Formula  Symmetry  Case  Functional  Remark  Result
Si(100)-(2×1):Cl with Cl–Si–Si–Cl dimers  -  surface Si atom (bonded to 3 Si, and to C of the adsorbate; 1.9 Å below the adsorbate-free surface's top heavy atom) beside reacted ZnMe2 (split into CH3ClZn (with Cl from the slab, with no bond to the surface) and CH3 (on Si)), coverage 0.85 per nm²  r2SCAN on r2SCAN+rVV10 geometries  other products may be lower  Bader charge of Si (ground state) 0.94 e; Bader charge of Si (with the core hole, counting its charge) -0.65 e
Mo2C  Pbcn  Si migration by the vacancy mechanism, on Mo's site, paired with a vacancy of Mo, axes a < c < b  r2SCAN  -  Bader charge of Si (at the transition state) 1.09 e; magnetic moment of Si (at the transition state) 0 μB; relaxation volume (at the transition state) -4.3 Å³; shortest Si-C distance (at the transition state) 2.00 Å; shortest Si-Mo distance (at the transition state) 2.41 Å
bare Cu(100)  -  Si atom (bonded to 2 N and 2 C) of intact adsorbed SiMe2(NMe2)2, coverage 0.99 per nm²  r2SCAN on r2SCAN+rVV10 geometries  -  Bader charge of Si (ground state) 2.91 e
HfC  Fm-3m  Si migration by the vacancy mechanism, on C's site, paired with a vacancy of C  r2SCAN  -  Bader charge of Si (at the transition state) -0.33 e; magnetic moment of Si (at the transition state) 0 μB; relaxation volume (at the transition state) 19.3 Å³; shortest Si-C distance (at the transition state) 1.83 Å
distorted, bare (100) slab of cubic TaN  -  Si atom (bonded to H and 3 C) of intact adsorbed SiHMe3, coverage 0.65 per nm²  r2SCAN on r2SCAN+rVV10 geometries  the thin slab distorts; the surface is metastable, as it has a lower form; at best metastable, as a reacted form is lower; the hole is probably overscreened in this small cell  Bader charge of Si (with the core hole, counting its charge) 1.70 e; adsorbate's gain of Bader electrons with the core hole (which overstates the charge transfer) 0.53
bare m-HfO₂(001) surface  -  Si atom (bonded to 3 H and N; one of 2 alike) of intact adsorbed trisilylamine, coverage 0.95 per nm²  r2SCAN on r2SCAN+rVV10 geometries  the surface is metastable, as it has a lower form; at best metastable, as a reacted form is lower; a bond of the surface opens  Bader charge of Si (ground state) 2.72 e; Bader charge of Si (with the core hole, counting its charge) 2.09 e; adsorbate's gain of Bader electrons with the core hole (which overstates the charge transfer) 0.14; range of the initial-state Si 2p3/2 shifts over the like atoms (highest less lowest) 0.05 eV
uncovered (100) face of Si₀.₅Ge₀.₅, reconstructed into asymmetric dimers with primitive (2×2) periodicity  -  Si atom (in F3Si; bonded to 3 F, and to Ge of the surface) of reacted SiF4 (split into F3Si (on Ge) and F (on Si)), coverage 0.82 per nm²  r2SCAN on r2SCAN+rVV10 geometries  one random arrangement of the alloy; other products may be lower  Bader charge of Si (ground state) 2.52 e; Bader charge of Si (with the core hole, counting its charge) 2.41 e; adsorbate's gain of Bader electrons with the core hole (which overstates the charge transfer) 0.75
zircon-type hafnium silicate  -  Si–N complex (SiHf–NO), charge -1  r2SCAN  -  Bader charge of Si (one atom 0.9 Å from the defect's centre) 3.14 e; Bader charge of O (one atom 1.9 Å from the defect's centre) -1.59 e; Bader charge of O (mean over 2 atoms 2.1 Å from the defect's centre) -1.59 e; Bader charge of Si (one atom 2.5 Å from the defect's centre) 3.15 e; Bader charge of Hf (one atom 2.5 Å from the defect's centre) 2.68 e; Bader charge of O (one atom 2.9 Å from the defect's centre, the lower in value of 2 sorts there) -1.53 e